| Compound | Symmetry | Case | Method | Remark | Hydrogen adsorption energy ΔE_ads per adatom (referenced to ½ H2, negative if favorable, without zero-point correction) [eV] |
|---|---|---|---|---|---|
| Rh | Fm-3m | free-standing 0.66 nm thick (111) film, 3 atomic layers, with 8 H atoms/nm² adsorbed in an ordered layer on the top face | RPBE on rescaled r2SCAN geometries | not checked against measurements | -0.29 |
| molybdenum | Im-3m, no. 229 | unsupported (111) film with a thickness of 0.73 nm, made, 8 atomic layers thick, top surface covered by an ordered hydrogen overlayer at 5.8 atoms nm⁻² | RPBE on rescaled r2SCAN geometries | not checked against measurements | -0.63 |
| rhodium aluminide | Pm-3m, no. 221 | unsupported (110) film with a thickness of 1.05 nm, made, 5 atomic layers thick, top surface covered by an ordered hydrogen overlayer at 8 atoms nm⁻² | PBEsol on rescaled r2SCAN geometries | not checked against measurements | -0.61 |
| ruthenium | P6_3/mmc, no. 194 | unsupported (0001) film with a thickness of 1.71 nm, made, 8 atomic layers thick, top surface covered by an ordered hydrogen overlayer at 7.9 atoms nm⁻² | r²SCAN | not checked against measurements | -0.66 |
| nickel disilicide | Fm-3m, no. 225 | unsupported (111) film with a thickness of 1.24 nm, made, 12 atomic planes, both surfaces ending in Si 0.78 Å above the adjacent Ni plane as cut, ordered H overlayer adsorbed on the upper surface at a coverage of 8 atoms nm⁻² | r²SCAN | not checked against measurements | -0.36 |
| scandium trialuminide | Pm-3m, no. 221 | unsupported (111) film with a thickness of 3.07 nm, made, 13 atomic layers thick, top surface covered by an ordered hydrogen overlayer at 3.5 atoms nm⁻² | RPBE on rescaled r2SCAN geometries | not checked against measurements | -0.23 |
| nickel monoaluminide | Pm-3m, no. 221 | unsupported (111) film with a thickness of 1.07 nm, made, 13 atomic planes, Al termination on each side, ordered H adsorption on the top surface at 7.1 atoms nm⁻² | RPBE on rescaled r2SCAN geometries | not checked against measurements | -0.10 |
| RuAl | Pm-3m | free-standing 1.05 nm thick (110) film, 5 atomic layers, with 7.9 H atoms/nm² adsorbed in an ordered layer on the top face | r²SCAN | not checked against measurements; magnetic here, unlike the bulk, perhaps spuriously | -0.80 |
| CoSi2 | Fm-3m | free-standing 1.84 nm thick (111) film, 18 atomic layers, both faces Si-terminated and cut 0.77 Å above the next Co layer, with 8.2 H atoms/nm² adsorbed in an ordered layer on the top face | r²SCAN | not checked against measurements | -0.41 |
| AlIr | Pm-3m, no. 221 | unsupported (110) film with a thickness of 1.06 nm, made, 5 atomic layers thick, top surface covered by an ordered hydrogen overlayer at 7.9 atoms nm⁻² | RPBE on rescaled r2SCAN geometries | not checked against measurements | -0.52 |
| iridium | Fm-3m, no. 225 | unsupported (110) film with a thickness of 0.68 nm, made, 5 atomic layers thick, top surface covered by an ordered hydrogen overlayer at 9.5 atoms nm⁻² | r²SCAN | not checked against measurements; magnetic here, unlike the bulk, perhaps spuriously | -0.58 |
| molybdenum phosphide | P-6m2, no. 187 | unsupported (0001) film with a thickness of 1.11 nm, made, 7 atomic planes, Mo termination on each side, ordered H adsorption on the top surface at 5.5 atoms nm⁻² | RPBE on rescaled r2SCAN geometries | not checked against measurements | -0.67 |